| Compound | System | Method | Wiberg bond order between the central Sc and the leaving N | IAO charge on the central Sc atom [e] | IAO partial charge of the leaving nitrogen atom [e] |
|---|---|---|---|---|---|
| third activated complex of the reaction in which an aqueous HF2⁻ ion breaks the scandium–nitrogen bond of the ScN model compound Sc(OH)2(H2O)-NHSc(OH)2(H2O) | 3 further explicit waters, etchant at 1 mol/L, a path on which the metal first binds the new group; at this point: Sc-N breaks and H transfer | ωB97M-V/SMD//B3LYP-D4 | 0.11 | 1.44 | -1.03 |